HoY3O6 [Ia-3, cubic] was studied in r2SCAN+rVV10 (remark: 4f moments left out), where its net magnetic moment equals 0.0 μB per atom.